Calculated properties

sulfur substituted for silicon at the (131) twin boundary in C54-structured TiSi₂, substituting on the most compressed Si site, one solute atom per 0.73 nm², with a the shortest axis and c the longest by r²SCAN (remark: not checked against measurements) → E_seg vs. substitutional solute in bulk TiSi₂ (E_seg < 0: segregation favored) 0.09 eV